DFT results

Within r2SCAN meta-GGA, gadolinium niobate (GdNbO4) in #13 (at a temperature of 600 K) is found to have a lattice component of thermal conductivity (κl) of 3.4 W/m·K, a κL (isotopically pure) of 3.4 W/m·K, a lattice thermal conductivity κL for 100 nm grains of 2.8 W/m·K, a thermal diffusivity α (lattice only) of 1.1 mm²/s, a volumetric specific heat at constant volume of 3.05 MJ/(m³ K) and a heat-capacity-weighted anharmonic phonon linewidth as a percentage of frequency of 4.5.
Conduction electrons in BaLaAgS3 in #63 was studied in HSE06 + spin-orbit coupling, where its peak τ-scaled power factor σS²/τ at 300 K equals 3.9 ×10¹⁰ W/(m K² s), its peak τ-scaled power factor σS²/τ at 600 K equals 11 ×10¹⁰ W/(m K² s) and its peak τ-scaled power factor σS²/τ at 900 K equals 20 ×10¹⁰ W/(m K² s).
ZnHfN2 in #141 was studied in r2SCAN meta-GGA (remark: has imaginary modes; without LO-TO splitting), where its highest Γ-point phonon frequency equals 582 cm⁻¹.
Sr3CaO4 in #65 was studied in r2SCAN meta-GGA, where its average on-site harmonic force constant for strontium equals 134 N/m, its average on-site harmonic force constant for calcium equals 108 N/m and its average on-site harmonic force constant for oxygen equals 96 N/m.
monoclinic Ba2CoSi2O7 was studied in r2SCAN+U, where its percentage change in lattice constant a for a volume change of 1% equals 0.28, its percent change in lattice parameter b per 1% change in volume equals 0.36 and its per cent change in c-axis length for a unit-cell volume change of 1 per cent equals 0.26.
BiAlCrO6 in P42nm (at 300 K) was studied in r2SCAN meta-GGA, where its 50% thermal conductivity accumulation frequency equals 73 cm⁻¹ and its 90% thermal conductivity accumulation frequency equals 221 cm⁻¹.
Within r2SCAN meta-GGA, PbReO4Cl in Pmn21 is found to have a largest thickness-shear coupling k² of 12.0 %, a maximum effective transverse piezoelectric coefficient e31,f of 0.62 C m⁻² and a largest energy harvesting figure of merit e31,f²/ε of 2.1 GPa.
Holes in MgCd3Te4 in I-42m was studied in HSE06 + spin-orbit coupling, where its peak τ-scaled power factor σS²/τ at 300 K equals 6.3 ×10¹⁰ W/(m K² s), its peak τ-scaled power factor σS²/τ at 600 K equals 18 ×10¹⁰ W/(m K² s) and its peak τ-scaled power factor σS²/τ at 900 K equals 34 ×10¹⁰ W/(m K² s).
Ba2P7I in #11 was studied in r2SCAN+rVV10 (remark: without LO-TO splitting), where its highest Γ-point phonon frequency equals 474 cm⁻¹.
C11b TaNi2 was studied in r2SCAN meta-GGA, where its pressure coefficient of the highest-frequency mode equals 1.8 cm-1/GPa, its Grüneisen parameter of the highest-frequency mode equals 1.61, its lowest mode Grüneisen constant from 50 cm-1 upwards equals 1.61 and its bulk modulus B equals 233 GPa.
Within r2SCAN meta-GGA, Ti6Ge5 in #72 is found to have a superconducting gap Δ of 1.2 meV, a relative variation of the superconducting energy gap Δ of 38 %, a London length λL of 130 nm, a superconducting coherence length of 15 nm, a phonon-enhanced Sommerfeld coefficient of 48 mJ/(K² mol of formula units) and a sum of the spin-up and spin-down DOS at the Fermi energy of 1.03 per eV per atom.
Within r2SCAN meta-GGA, SrRuSbO6 in P312 (at 300 K) is found to have a median heat-carrier speed in the most thermally conductive direction of 2.2 km s⁻¹ and a median τ of heat-carrying phonons along the κ_max direction of 12 ps.